Within DFT-r2SCAN, yttrium titanium nitride (Y₄TiN₅) (#79) is found to have an average volume per atom of 13.7 Å³ per atom.
Co at an interstitial site in thulium titanium oxide (Tm₂TiO₅) (#62) was studied in the study of a defect in HSE06 (in r2SCAN's lattice) (remark: 4f levels left out), where its HSE06 donor ionization energy equals 0.88 eV, its EA − E_VBM of the defect (HSE06) equals 5.02 eV and its HSE06 energy separation between the deepest defect level and the nearest band edge equals 2.50 eV.
yttrium molybdenum oxide (Y₂MoO₆) (#15) was studied in r2SCAN+U, where its compression modulus equals 127 GPa.
Ba₂Ge₂MgO₇ (#113) was studied in DFT-HSE06, where its formation enthalpy equals -2.47 eV atom⁻¹.